{"compound": "cubic Y2O3", "system": "yttrium-site bismuth (Bi_Y), charge +1, spin 1/2, on the Y site with 6 O at a mean 2.28 Å, about S6 symmetry, nucleus: Y with 6 O at 2.24 to 2.33 Å, 4.03 Å from the atom with the most spin, mean of 6 alike", "method": "r2SCAN on HSE06 geometries", "remark": "this charge is never the stable one", "Voronoi spin population of the atom [electrons]": 0.002}
{"compound": "clean NiSi(010) (Pnma setting, b the shortest axis)", "system": "surface Ni atom (bonded to 5 Si, and to I of the adsorbate; 0.1 Å above the adsorbate-free surface's top heavy atom) beside reacted TiI4 (split into I2Ti (on Ni and Si), I (on Si) and I (on Ni)), coverage 0.89 × 10¹⁴ cm⁻²", "method": "r2SCAN ΔSCF on r2SCAN+rVV10 geometries", "remark": "its lab check passed, but had no case like this; the thin slab distorts; the surface is metastable, as it has a lower form; its calibration, in a metal, may not carry over; other products may be lower", "Ni 2p3/2 BE (vs. E_F, one-point calibration to experiment) [eV]": 852.83}
{"compound": "SrTiO3 with an amorphous structure", "system": "reaction Sr-O + HCl → Sr-Cl + H-O of one molecule with one Sr-O bond, one 2.44 Å Sr–O bond selected for low product energy, attacked Sr with 7 O neighbours, leaving O with 1 Ti and 3 Sr neighbours at 100°, 105° and 111° to the bond", "method": "rev-vdW-DF2 on r2SCAN+rVV10 geometries", "remark": "the same calculation in r2SCAN+rVV10 missed its lab check on reaction energies; a learned potential made the glass; other bonds change too; the search is unsure in glasses with a metal; the molecule splits at another bond first; the attacked bond doesn't fully break", "energy of reaction from the separated gas molecule and glass, negative when energetically favored [eV]": -1.77}
{"compound": "α-Al2O3", "space_group": "R-3c", "system": "C on Al's site next to C on Al's site, charge +3, spin 1/2, about C1 symmetry, nucleus: Al with 5 O at 1.82 to 1.99 Å, 1.99 Å from the atom with the most spin", "method": "HSE06 hybrid DFT", "remark": "the isotropic part lacks core polarization", "aluminum-27 A-tensor principal value closest to zero [MHz]": -11.4, "aluminum-27 A-tensor principal value ranked second by magnitude [MHz]": -14.2, "principal ²⁷Al hyperfine coupling of largest magnitude [MHz]": -14.5}